DFT results

Sb₃AsS₆ (Pmc2₁) / HSE06 with spin–orbit coupling / intrinsic conductivity per unit relaxation time (σ/τ) at T = 900 K: 0.0014 ×10¹⁸ per Ω m s
LiTiP2O7 (P21) / r2SCAN+U and HSE06 (remark: signs depend on the cell's orientation) / d34: 3.1 pC/N / d36: 0.2 pC/N